Calculated properties

compound; symmetry; method; remark; DFT-RPBE ΔΔE_ads(H − Cl) [eV]
Ni6GaGe2Sb; P3m1; RPBE; +0.93 eV on another face; 0.32